Calculated properties

[PBEsol] InGa₄P₂N₂Sb [Imm2] (remark: doubtful: the cell and its end members may not have kept one structure): energy of mixing ΔE_mix (reference states: InGa₄P₄Sb and InGa₄N₄Sb, both in space group Imm2) = 109.3 meV/atom